Simulation summary

Q: What does GFN1-xTB (tight binding) give for B2 lead monoselenide?
A: The E − E_rocksalt is 227.9 meV/atom.

Task: estimate the MACE-MPA-0 (machine-learned potential) result for germanium(II) selenide [P63mc] (remark: doubtful: it includes the strain energy of another functional's geometry).
Answer: E − E_rocksalt 118.5 meV/atom

Task: estimate the PET-MAD-S 1.6+D3(BJ) (machine-learned potential) result for h-magnesium monoxide.
Answer: E − E_rocksalt 82.52 meV/atom

Q: What does DFT-LDA give for germanium(II) telluride [F-43m]?
A: The E − E_rocksalt is 371.5 meV/atom.

Q: What does DFT-LDA give for sodium iodide [Cmmm] (remark: doubtful: it includes the strain energy of another functional's geometry)?
A: The E − E_rocksalt is 132.9 meV/atom.

Task: estimate the SevenNet-l3i5 (machine-learned potential) result for scandium(III) nitride [P63/mmc].
Answer: E − E_rocksalt 313.1 meV/atom

Q: What does revPBE give for HfN [P63/mmc] (remark: doubtful: it includes the strain energy of another functional's geometry)?
A: The E − E_rocksalt is 340.3 meV/atom.

Q: What does DFT (PBE) give for niobium(IV) carbide [P-6m2] (remark: doubtful: it includes the strain energy of another functional's geometry)?
A: The E − E_rocksalt is 413.7 meV/atom.